DFT results

At the r2SCAN meta-GGA level, Ca₃Cu₂Si₂ (space group P-3m1, trigonal) shows a magnetic moment of 0.00 Bohr magnetons per atom.
At the r²SCAN+U level, orthorhombic NaMnO₂ shows a magnetic moment of 0.00 Bohr magnetons per atom.
At the r²SCAN+rVV10 level, ZrTe₃ (space group P2₁/m, monoclinic) shows a magnetic moment of 0.00 Bohr magnetons per atom.
According to r2SCAN meta-GGA, ScTi₁₀As₁₂ (space group R3m, rhombohedral) has a magnetic moment of 0.00 Bohr magnetons per atom.
According to r2SCAN meta-GGA, GaHf11N12 (space group P-3m1) has a magnetic moment of 0.00 Bohr magnetons per atom.
According to r2SCAN meta-GGA, CaHPO4 (space group Cmc21) has a magnetic moment of 0.00 Bohr magnetons per atom.
At the r2SCAN meta-GGA level, As2O3 (space group I-43d) shows a magnetic moment of 0.00 Bohr magnetons per atom.
According to r2SCAN meta-GGA, RbAcMo₂O₈ (space group C2/m, monoclinic) has a magnetic moment of 0.00 Bohr magnetons per atom.
At the DFT (PBE) level, KCoS₂ (space group P4/nmm, tetragonal) shows a magnetic moment of 0.00 Bohr magnetons per atom.
According to r2SCAN meta-GGA, NaLuS₂ (space group R-3m, rhombohedral) has a magnetic moment of 0.00 Bohr magnetons per atom.
At the r²SCAN+rVV10 level, ordered HgIn₀.₇₅Ga₁.₂₅S₄ (space group I-4, tetragonal) shows a magnetic moment of 0.00 Bohr magnetons per atom.
According to r²SCAN+rVV10, Ba₃AuN (space group Pm-3m, cubic) has a magnetic moment of 0.00 Bohr magnetons per atom.
At the r²SCAN+rVV10 level, Rh₃PbB₂ (space group R-3m, rhombohedral) shows a magnetic moment of 0.00 Bohr magnetons per atom.
According to r2SCAN meta-GGA, NaBH₃ (space group P6₃mc, hexagonal) has a magnetic moment of 0.00 Bohr magnetons per atom.
At the r²SCAN+rVV10 level, KTi₂As₂H (space group P4/mmm, tetragonal) shows a magnetic moment of 0.13 Bohr magnetons per atom.
At the DFT (PBEsol) level, Na₄BaO₃ (space group P3m1, trigonal) shows a magnetic moment of 0.00 Bohr magnetons per atom.
At the r2SCAN meta-GGA level, KSmMo₂O₈ (space group I-4, tetragonal) (remark: 4f moments left out) shows a magnetic moment of 0.00 Bohr magnetons per atom.
According to r2SCAN meta-GGA, ordered Cs₀.₅Li₀.₅F (space group C2/c, monoclinic) has a magnetic moment of 0.00 Bohr magnetons per atom.
According to r²SCAN+rVV10, HfSiTe (space group P4/nmm, tetragonal) has a magnetic moment of 0.00 Bohr magnetons per atom.
At the r²SCAN+rVV10 level, LiZn₂GaO₄ (space group I-4, tetragonal) shows a magnetic moment of 0.00 Bohr magnetons per atom.
At the r2SCAN meta-GGA level, YZnAs₂ (space group P4/nmm, tetragonal) shows a magnetic moment of 0.00 Bohr magnetons per atom.
According to r²SCAN+rVV10, LiMgCl₃ (space group P3m1, trigonal) has a magnetic moment of 0.00 Bohr magnetons per atom.
At the r²SCAN+rVV10 level, GaAlWO6 (space group P-421m) shows a magnetic moment of 0.00 Bohr magnetons per atom.
According to rev-vdW-DF2, 6R-PbI₂ has a magnetic moment of 0.00 Bohr magnetons per atom.
According to r2SCAN meta-GGA, Rh₆Ir₄Pt (space group C2/m, monoclinic) has a magnetic moment of 0.00 Bohr magnetons per atom.
At the r2SCAN meta-GGA level, Mg2V2O7 (space group C2/m) shows a magnetic moment of 0.00 Bohr magnetons per atom.
At the r2SCAN meta-GGA level, Cu3GeS3Br (space group Pm) shows a magnetic moment of 0.00 Bohr magnetons per atom.
According to r²SCAN+rVV10, BaYAgTe₃ (space group Cmcm, orthorhombic) has a magnetic moment of 0.00 Bohr magnetons per atom.
At the r²SCAN+rVV10 level, TlGaF₄ (space group Cmcm, orthorhombic) shows a magnetic moment of 0.00 Bohr magnetons per atom.
According to r²SCAN+rVV10, PbHfF₈ (space group Amm2, orthorhombic) has a magnetic moment of 0.00 Bohr magnetons per atom.
According to r²SCAN+rVV10, α′-Ga₂S₃ (space group Cc, monoclinic) has a magnetic moment of 0.00 Bohr magnetons per atom.
At the r²SCAN+rVV10 level, Ca₃Sb₂ (space group Pnma, orthorhombic) shows a magnetic moment of 0.00 Bohr magnetons per atom.